First-principles data

amorphous InGaZnO4 (cooled at 270 K/ps), O atom (neighbours Ga at 1.86 Å (which has 4 O), Zn at 1.96 Å (4 O), In at 2.31 Å (6 O), In at 2.35 Å (5 O)), defect-free, quenched sample 3, 1 eV broadening, energy scale calibrated to ZnO's measured peak | r2SCAN with half a core hole (remark: not checked against measurements; a learned potential made the glass) | peak cross-section of the O K-edge absorption (1st of 4 peaks) 1.19 Mb | peak cross-section of the O K-edge absorption (2nd of 4 peaks) 1.22 Mb | peak cross-section of the O K-edge absorption (3rd of 4 peaks) 0.63 Mb | peak cross-section of the O K-edge absorption (4th of 4 peaks) 0.41 Mb